First-principles data

O24Re4Sr11 [I41/a] by DFT (r2SCAN) -> gap slope with pressure 7.4 meV/GPa, calculated gap slope with log volume -0.71 eV, calculated least direct gap slope with log volume -0.87 eV, log moment slope with log volume 0.77, hydrostatic bulk modulus 97.0 GPa